{"compound": "GeTeSe", "space_group": "#25", "method": "HSE06 hybrid DFT", "calculated Eg [eV]": 0.0}
{"compound": "IrSbTe", "space_group": "#198", "method": "HSE06 hybrid DFT", "calculated Eg [eV]": 1.3}
{"compound": "ThReI", "space_group": "R-3m", "method": "HSE06 hybrid DFT", "calculated Eg [eV]": 0.0}
{"compound": "Sr₃Cr₂O₈", "space_group": "#5", "method": "HSE06 hybrid DFT", "calculated Eg [eV]": 2.3}
{"compound": "AlCrTiO₆", "space_group": "#102", "method": "HSE06 hybrid DFT", "calculated Eg [eV]": 0.9}
{"compound": "Ti₂InC", "space_group": "#160", "measured": "Ti2InC (P63/mmc): band gap = 0 eV (a metal, no gap)", "method": "r2SCAN meta-GGA", "calculated Eg [eV]": 0.0}
{"compound": "(H₃O)(H₂)Cl·2H₂O", "space_group": "#9", "method": "r2SCAN+rVV10", "calculated Eg [eV]": 6.7}
{"compound": "Cs3K3HgCl8", "space_group": "R-3m", "method": "HSE06 hybrid DFT", "calculated Eg [eV]": 4.1}
{"compound": "Tl₃CrSe₄", "space_group": "#217", "method": "HSE06 hybrid DFT", "calculated Eg [eV]": 0.0}
{"compound": "Cs₂TeO₃ (caesium tellurite)", "space_group": "#150", "method": "HSE06 hybrid DFT", "calculated Eg [eV]": 4.7}
{"compound": "Cs2AcPuS4", "space_group": "P2/m", "method": "r2SCAN+rVV10", "calculated Eg [eV]": 0.7}
{"compound": "KVBrCl₆", "space_group": "#5", "method": "HSE06 hybrid DFT", "calculated Eg [eV]": 2.4}
{"compound": "Y2Cu2Al", "space_group": "P4/mbm", "method": "r2SCAN meta-GGA", "calculated Eg [eV]": 0.0}
{"compound": "Fe₂Si (diiron silicide)", "space_group": "#189", "method": "HSE06 hybrid DFT", "calculated Eg [eV]": 0.0}
{"compound": "Ac2AgIrO8", "space_group": "P-1", "method": "HSE06 hybrid DFT", "calculated Eg [eV]": 1.0}
{"compound": "Na4Pm3ErS8", "space_group": "R-3m", "method": "HSE06 hybrid DFT", "remark": "4f levels left out", "calculated Eg [eV]": 3.1}